Computed values

| crystal | symmetry | case | theory | result |
|---|---|---|---|---|
| Ga1 Ge6 Ni11 O24 | P-3m1 | double counting: following, bands: r2scan, kelvin: 600, wavelength: 5000 | r2SCAN+DMFT at 600 K with no U on the anions, paramagnetic | energy of the lowest plasmon by DMFT, for the best-conducting or the mean polarisation 1.08 eV |
| O4 Sc2 Th1 | Cmcm | - | r²SCAN | energy of formation -3.4 eV/atom |